| formula | case | theory | remark | result |
|---|---|---|---|---|
| TMS-capped α-cristobalite SiO₂(101) (2.4 OTMS/nm², 2.4 OH/nm²) | etch step (*O)Si(CH3)3 + HF(g) + H2O(g) → (*O)SiF(CH3)2 + CH4(g) + H2O(g) (HF replacing CH3, with H2O as the proton's relay), 1.63 nm² supercell | HSE06-D3(BJ)//r2SCAN+rVV10 | not checked against measurements | total adsorption energy of both molecules before reaction, negative if bound -1.35 eV; reaction energy at infinite separation of both reactants and products -1.82 eV; energy change from the separated reactants to the products as adsorbed, desorption not included -2.21 eV; energy change on desorption of both gaseous products 0.40 eV |
| fluorinated β-Ga2O3(010), with 2.9 terminal F and 8.7 bridging F per nm² | etch step *GaF2 + *O + HF(g) + H2O(g) → *GaF2-F + *O-H + H2O(g) (HF splitting its H-F bond over GaF2 and O, with H2O as the proton's relay), at a site with one Ga that starts bonded to F at 1.75, F at 1.99, O at 1.87, O at 1.87 and O at 2.05 Å, 1.37 nm² cell | rev-vdW-DF2//r2SCAN+rVV10 | not checked against measurements; the surface is metastable, as it has a lower form | total adsorption energy of the two co-adsorbed reactants (negative for exothermic adsorption) -2.37 eV; energy of reaction for infinitely separated reactants and products -0.38 eV |
| amorphous Si₂N₂O surface bearing 1.7 NH₂ groups, 3.4 OH groups and 3.4 NH groups per square nanometer | etch step (*NH)2(*O)SiF + HF(g) + HF(g) → (*NH)(*O)SiF2 + *NH2 + HF(g) (HF breaking the Si-N back bond, with a second HF as the proton's relay), reactant geometry at the Si center: r(Si-F) = 1.59 Å, r(Si-O) = 1.64 Å, r(Si-N) = 1.69, 1.71 Å, the 1.71 Å bond dissociates, in-plane cell area 1.18 nm² | RPBE//r2SCAN+rVV10 | not checked against measurements; a proton is already shared or passed in the adsorbed state; one patch of a glass that a learned potential made; one site of one small amorphous model; the surface is metastable, as it has a lower form | total adsorption energy of the two co-adsorbed reactants (negative for exothermic adsorption) -0.97 eV |
| β-Si₃N₄(0001) with a mixed termination of 6.0 NH₂ nm⁻² and 6.0 NH nm⁻² | etch step (*N)2(*NH)HfF + HF(g) + H2O(g) → (*N)2HfF2···*NH2 + H2O(g) (HF adding across the Hf-N back bond (to *NH), with H2O as the proton's relay; Hf in place of the reacting Si atom; the site also has a dative bond to *NH), cell area 1.50 nm² | HSE06-D3(BJ)//r2SCAN+rVV10 with a ωB97M-V cluster correction | not checked against measurements | total adsorption energy of the two co-adsorbed reactants (negative for exothermic adsorption) -1.46 eV |
| Ge(110), with one H on each top Ge atom | etch step (*Ge)(*GeH)2Ge(OH) + H2O(g) + NH3(g) → (*Ge)(*GeH)Ge(OH)2 + *GeH2 + NH3(g) (H2O breaking the Ge-Ge chain bond, with NH3 as the proton's relay), 1.36 nm² cell | RPBE//r2SCAN+rVV10 | not checked against measurements | total adsorption energy of the two co-adsorbed reactants (negative for exothermic adsorption) -0.33 eV; energy of reaction for infinitely separated reactants and products 1.57 eV; energy of reaction from infinitely separated reactants to surface-bound products prior to desorption 1.60 eV; desorption energy of the gas-phase product -0.03 eV |
| GaN(10-10), with one OH on each top Ga and one H on each top N | etch step *Ga + *OH + HF(g) + NH3(g) → *Ga-F + H2O(g) + NH3(g) (HF turning OH into H2O, with NH3 as the proton's relay), 0.99 nm² cell | HSE06-D3(BJ)//r2SCAN+rVV10 | not checked against measurements | total adsorption energy of the two co-adsorbed reactants (negative for exothermic adsorption) -1.34 eV; energy of reaction for infinitely separated reactants and products -0.20 eV; reaction energy E_rxn (separated reactants to separated products, best of the sites sampled) -0.20 eV; energy of reaction from infinitely separated reactants to surface-bound products prior to desorption -1.20 eV; ΔE for desorbing both volatile reaction products 1.00 eV |
| Si(111):OH (one OH bound to each first-layer Si) | etch step (*Si)3Si(OH) + HF(g) + H2O(g) → (*Si)3SiF + H2O(g) + H2O(g) (HF replacing OH, with H2O as the proton's relay), cell area 1.15 nm² | RPBE//r2SCAN+rVV10 | not checked against measurements | total adsorption energy of the two co-adsorbed reactants (negative for exothermic adsorption) -0.82 eV; energy of reaction for infinitely separated reactants and products -0.37 eV; energy of reaction from infinitely separated reactants to surface-bound products prior to desorption -0.84 eV; ΔE for desorbing both volatile reaction products 0.47 eV |
| monoclinic HfO₂(001) with 7.6 bridging OH nm⁻² | etch step *Hf + *OH + HF(g) + NH3(g) → *Hf-F + H2O(g) + NH3(g) (HF turning OH into H2O, with NH3 as the proton's relay), 1.06 nm² supercell | RPBE//r2SCAN+rVV10 | not checked against measurements | total adsorption energy of both molecules before reaction, negative if bound -0.74 eV; reaction energy at infinite separation of both reactants and products -0.01 eV; reaction energy ΔE = E(separated products) − E(separated reactants), best site found -0.57 eV |